We ran DFT-PBEsol on an ultrathin sheet of platinum(IV) oxide and found that its electron affinity is 5.18 eV.